Cl7K3Mn2 in No. 139 / r2SCAN+U / lattice mismatch strain with Ni(001) for the best simple match that retains symmetry 2.1 %